Computed values

- monoclinic HfO2 in P2_1/c, monoclinic, La(Hf), spin state with total moment 2 μB for defect charge +1 and 1 μB for defect charge 0: DFT-HSE06 (remark: the same atoms are lower as another defect; the host also self-traps holes; from an extrapolated curve; such barriers missed their lab check, and real ones can be far lower) hole capture barrier E_b (classical, CCD, initial charge state q = 0) 0.14 eV, Marcus barrier for hole capture in charge state 0 0.17 eV
- beta-Si3N4, O(N), 3-fold Si-coordinated N site, mean distance 1.73 Å, total magnetic moment 0 μB for q = +1 and 1 μB for q = 0: DFT-HSE06 (remark: one charge is never the lowest (negative U); one vibration describes it poorly; from an extrapolated curve; such barriers missed their lab check, and real ones can be far lower) classical electron capture barrier at charge +1 from the configuration coordinate diagram 0.36 eV, electron capture barrier from Marcus theory (initial charge state +1) 0.11 eV, Marcus barrier for hole capture in charge state 0 0.20 eV
- monoclinic ZrO2 in P2_1/c, monoclinic, Te(O), oxygen site having 4 zirconium neighbours, mean distance 2.21 Å, excess of spin-up over spin-down worth 1 μB at charge +3 and 0 μB at charge +2, charge +2 relaxed to a metastable form: DFT-r2SCAN (remark: it has rearranged away from the named sites; one charge is never the lowest (negative U); from an extrapolated curve; such barriers missed their lab check, and real ones can be far lower) classical electron capture barrier at charge +3 from the configuration coordinate diagram 0.35 eV
- zincblende Si0.5Ge0.5 in F-43m, cubic, B(Ge)–Va(Si) center, alloy with ordered site occupancy, spin-only moment 0 μ_B at charge state +1, 1 μ_B at charge state 0: HISS (remark: the carrier changes its orbital on the way; from an extrapolated curve; such barriers missed their lab check, and real ones can be far lower) classical electron capture barrier at charge +1 from the configuration coordinate diagram 1.79 eV
- 4H-SiC in P6_3mc, hexagonal, Va(C)–Va(C) center, first defect on the hexagonal (h) and second on the cubic (k) C site, net magnetic moment 0 μB when the charge is +2 and 1 μB when it is +1: DFT-r2SCAN (remark: from an extrapolated curve; such barriers missed their lab check, and real ones can be far lower) classical electron capture barrier at charge +2 from the configuration coordinate diagram 0.76 eV
- InGaZnO4 in P2/m, monoclinic, Zn(In), cations ordered, In site, first shell of 6 O with mean distance 2.19 Å, m_tot = 2 μB at q = +1 and 1 μB at q = 0: HISS (remark: one vibration describes it poorly; such barriers missed their lab check, and real ones can be far lower) classical electron capture barrier at charge +1 from the configuration coordinate diagram 1.72 eV
- α-quartz SiO2 in P3221, Os on Si's site, net spin 2 μB at charge 0 and 3 μB at charge -1, in a metastable form at charge 0: HISS (remark: a lower electronic state was found; such barriers missed their lab check, and real ones can be far lower) classical electron capture barrier at charge 0 from the configuration coordinate diagram 1.05 eV, electron capture barrier from Marcus theory (initial charge state 0) 0.91 eV, Marcus barrier for hole capture in charge state -1 2.26 eV
- diamond cubic Si, S(Si)–Ni(i) center, spin state with total moment 1 μB for defect charge +1 and 0 μB for defect charge 0, metastable form of the defect at charge +1: DFT-HSE06 (remark: it has rearranged away from the named sites; from an extrapolated curve; such barriers missed their lab check, and real ones can be far lower) hole capture barrier E_b (classical, CCD, initial charge state q = 0) 0.19 eV
- beta-Ga2O3, As(O), oxygen site having 3 gallium neighbours, mean distance 1.91 Å, excess of spin-up over spin-down worth 0 μB at charge +3 and 1 μB at charge +2, charge +3 relaxed to a metastable form: DFT-r2SCAN (remark: it has rearranged away from the named sites; one charge is never the lowest (negative U); from an extrapolated curve; such barriers missed their lab check, and real ones can be far lower) classical electron capture barrier at charge +3 from the configuration coordinate diagram 0.02 eV, electron capture barrier from Marcus theory (initial charge state +3) 0.01 eV
- alpha-Al2O3 in R-3c, rhombohedral, Va(Al), spin state with total moment 1 μB for defect charge -2 and 0 μB for defect charge -3: DFT-HSE06 (remark: the carrier changes its orbital on the way; from an extrapolated curve; such barriers missed their lab check, and real ones can be far lower) hole capture barrier E_b (classical, CCD, initial charge state q = -3) 0.14 eV